r2SCAN run on self-trapped holes (a peroxide at charge +2) in amorphous InGaZnO4 of low density (5.53 g/cm³), within a few angstroms of a valence-band-edge oxygen atom, originally with one gallium neighbor at 1.95 Å and zinc neighbors at 1.97, 2.04 and 2.08 Å (remark: a learned potential made the glass; not checked against measurements, and a related check on crystals missed; a single hole may be bound too weakly; one site in one model; includes a lasting rearrangement of the glass; a lower form of another sort isn't counted; the holes would rather be in the valence band) finished: (+/0) CTL below the CBM = 1.65 eV, (+/0) CTL above the VBM = -0.38 eV